Within DFT (r2SCAN), C4Mn3 (Immm) is found to have a density of states N(E) averaged over approximately E_F ± 0.2 eV of 0.497 states/eV per atom, a spin polarisation of the electronic states near the Fermi level of -22.27 % and a highest spin moment of any atom of 3.210 μ_B.
Within DFT (r2SCAN), chalcopyrite As2SiZn (-3.6% biaxial strain in the (110) plane, other dimensions held) is found to have a strain energy of 36.41 meV/atom and an average in-plane stress (σ_xx + σ_yy)/2 (tensile > 0) of -8.024 GPa.
Mg2OSc6 (Fm-3m) was studied in DFT (r2SCAN), where its average volume per atom equals 20.9 Å3/atom.
As2Ni8P (C2/m) (+1.6% biaxial strain in the (001) plane, other dimensions held) was studied in MACE-MPA-0 (machine-learned potential), where its strain energy equals 6.854 meV/atom and its average in-plane stress (σ_xx + σ_yy)/2 (tensile > 0) equals 5.601 GPa.